Computed values

rhombohedral ordered Mg0.5Zn0.5S0.5Se0.5 [R3m] was studied in DFT-r2SCAN, where its computed energy gap equals 2.54 eV.
Ba2CaSnSeS3 [Pm] was studied in DFT-PBEsol, where its computed energy gap equals 1.29 eV.
hexagonal AlCu5 [P-62m] was studied in DFT-HSE06, where its computed energy gap equals 0.00 eV.
Ti2RuAgAl2 [P-6m2] was studied in PBEsol+SOC, where its computed energy gap equals 0.00 eV.